Computed values

Mg2SnSiN4 [I-42m, No. 121], at 2 gigapascals
functional: AM05
mean electronic dielectric constant ε∞: 5.231
isotropically averaged refractive index n(λ → ∞): 2.287
linear birefringence (e-ray index minus o-ray index): -0.181

Al2SSeTe [Cm, No. 8]
functional: DFT (PBEsol)
remark: doubtful
mean electronic dielectric constant ε∞: 6.556
isotropic average of the lattice thermal conductivity tensor at 300 K: 6.100 W m-1 K-1
direction-averaged lattice contribution to the thermal conductivity at 300 K with every element isotopically pure: 6.297 W m-1 K-1
isotropically averaged refractive index n(λ → ∞): 2.560